Computed values

| Crystal | Space group | Theory | Result |
|---|---|---|---|
| TaPd | P4/mmm | PET-OMat-S (machine-learned potential) | Hill-averaged shear modulus G_H 84.73 GPa; E_Hill 222.9 GPa; elastic tensor component C11 383.3 GPa; elastic tensor component C12 101.4 GPa; elastic tensor component C13 123.2 GPa; elastic tensor component C33 351.4 GPa |
| NbW | Fd-3m | PET-OMAD-S (machine-learned potential) | Hill-averaged shear modulus G_H 66.99 GPa; E_Hill 182.3 GPa; elastic tensor component C11 317.3 GPa; elastic tensor component C12 167.7 GPa; elastic tensor component C44 62.24 GPa; Poisson's ratio (Voigt–Reuss–Hill average) 0.360 |